{"formula": "ordered Mg0.5Zn0.5GeAs2", "sg": "I-4", "xc": "HSE06", "calculated lowest direct band-gap energy E_dir [eV]": 1.155}